DFT results

Within RPBE, Ti2AlC (P63/mmc) (MAX-phase structure, in shear on (0001) along [1-100], other stresses relaxed) is found to have a true shear stress (at 12.2% shear strain) of 8.53 GPa, a true shear stress (at 12.7% shear strain) of 8.37 GPa, a true shear stress (at 13.1% shear strain) of 8.11 GPa and a true shear stress (at 14% shear strain) of 7.20 GPa. Within RPBE, an ordered alloy with C on 1 of 8 P sites in InP (F-43m) (neutral In8P7C cell of symmetry F-43m, in shear on (111) along [11-2], other stresses relaxed) is found to have a true shear stress (at 37.6% shear strain) of 4.06 GPa and a true shear stress (at 38.5% shear strain) of 3.26 GPa.